rev-vdW-DF2 gives VHfTaSe6 [R3] an electronic DOS in a window of about ±0.2 eV centered on the Fermi energy of 0.491 states/eV per atom, a spin polarization around the Fermi energy of 44.94 % and a maximum site-projected spin moment of 1.488 μ_B.